LDA gives YAgS2 (P2/m) (remark: doubtful: it includes the strain energy of another functional's geometry) a ΔE_f of -1.44 eV/atom.
r²SCAN gives Ag₂LiPt₉ (P3̄m1, No. 164) a ΔE_f of -0.14 eV/atom.
MS-B86bl predicts that Sb2SnSe5 (P1) (remark: doubtful: it includes the strain energy of another functional's geometry) has a ΔE_f of -0.19 eV/atom.
HSE gives a freestanding sheet of PtSnTiSe₆ (P312, No. 149) (1-layer) (remark: doubtful: it includes the strain energy of another functional's geometry) a ΔE_f of -0.68 eV/atom.
HSE gives LaAuS2 (C2/m) (remark: doubtful: it includes the strain energy of another functional's geometry) a ΔE_f of -1.51 eV/atom.
WC gives RhSrNaF₆ (P312, No. 149) (remark: doubtful: it includes the strain energy of another functional's geometry) a ΔE_f of -2.84 eV/atom.
r²SCAN gives Ti4InSnC2 (P-6m2) a ΔE_f of -0.83 eV/atom.
AM05 gives Zr₅S₄ (I4/m, No. 87) (remark: doubtful: it includes the strain energy of another functional's geometry) a ΔE_f of -1.45 eV/atom.
HSE predicts that Nb2W2Mo3 (C2/m) (remark: doubtful: it includes the strain energy of another functional's geometry) has a ΔE_f of -0.09 eV/atom.
SevenNet-l3i5 (machine-learned potential) predicts that Mo₉W₂ (C2/m, No. 12) has a ΔE_f of -0.02 eV/atom.
r²SCAN gives iron(II) selenate (Pmn2₁, No. 31) (remark: not the ground state) a ΔE_f of -0.90 eV/atom.
r²SCAN+rVV10 gives SnGaCu (R3̄m, No. 166) a ΔE_f of 0.00 eV/atom.
LDA gives CuAg (Cmmm, No. 65) (remark: doubtful: it includes the strain energy of another functional's geometry) a ΔE_f of 0.11 eV/atom.
SevenNet-0 (machine-learned potential) gives BiAl2BO6 (C2) a ΔE_f of -2.38 eV/atom.
r²SCAN predicts that SnIn₇Pt₄Rh₂ (Pm, No. 6) has a ΔE_f of -0.45 eV/atom.
r²SCAN gives HgCd₂S₃ (P3m1, No. 156) a ΔE_f of -0.59 eV/atom.